Calculated properties

| Crystal | System | Method | Remark | Ionization potential [eV] |
|---|---|---|---|---|
| At2 Pb1 | ultrathin sheet, bilayer, one layer rotated by 180°, At directly above At | rev-vdW-DF2 | - | 5.88 |
| Se1 Te2 | ultrathin sheet, 2L, parallel, top-layer Te over bottom-layer Se | r2SCAN+D3(BJ) | doubtful | 5.78 |
| silicon monophosphide | ultrathin sheet, 2L, θ = 180°, P-over-hollow registry | rVV10 | - | 5.53 |